1. ordered Mg0.5Zn0.5Te (P-4m2), uniaxial strain ε = +1.2% along [001]: PET-MAD-S 1.6 (machine-learned potential) volume 31.1 Å³/atom
2. spinel copper(II) gallate (Fd-3m): r2SCAN (remark: doubtful: the cell's symmetry or starting geometry may have kept it from a lower structure) volume 10.3 Å³/atom
3. Ta2CO (P3m1): PBEsol volume 13.4 Å³/atom
4. BaMg2AsBi (P3m1): AM05 volume 30.4 Å³/atom
5. Sn2GeSi9 (P3m1): r2SCAN volume 22.5 Å³/atom
6. La4SeO (Cm): PBEsol volume 29.1 Å³/atom
7. Ag2CdGeTe4 (I-42m): LDA volume 30.4 Å³/atom
8. ordered TaTiGe0.5Si0.5 (P4mm): HSE06 volume 15.8 Å³/atom
9. full-Heusler Ba2AuSb: PBEsol volume 33.3 Å³/atom
10. CaScZnGa (F-43m): LDA volume 19.6 Å³/atom
11. Mg2Y2LuIn (P-3m1): HSE06 volume 26.5 Å³/atom
12. ordered Zn0.5Hg0.5SnAs2 (I-4): HSE06 volume 26.8 Å³/atom